DFT results

LDA gives zinc-blende aluminum monophosphide [F-43m, No. 216] an average volume per atom of 20.0 Å3/atom. LDA predicts that Ge2Ga2S5 [P-3m1] (remark: doubtful: it includes the strain energy of another functional's geometry) has a ΔEf of -0.50 eV/atom. r²SCAN+rVV10 predicts that a sheet of CoBr2 (remark: not the ground state; doubtful) has a maximum local spin moment of 2.585 Bohr magnetons. PBEsol predicts that cuprostibite (dicopper antimonide) has a ΔEf of 0.00 eV/atom. As measured, it has a formation enthalpy of -12.6 kJ/mol, or -0.0435 eV/atom (γ). LDA predicts that monoclinic Al3BIn2N6 [Cm, No. 8] has a ΔEf of -1.00 eV/atom. MACE-MPA-0 (machine-learned potential) predicts that monoclinic AlGaLu2O6 [Cm, No. 8] has a lowest Γ-point phonon frequency excluding acoustic modes (imaginary reported as negative) of -28.95 cm^-1. MACE-MPA-0 (machine-learned potential) predicts that cuprite (red copper oxide) (under biaxial strain of -1.2% in the (110) plane) has an E_strained − E_unstrained of 0.527 meV/atom and a mean in-plane stress σ∥ (positive = tensile) of -0.519 GPa. PBE predicts that a 2D form of Bi2SeTe2 has an electron affinity χ of 4.60 eV.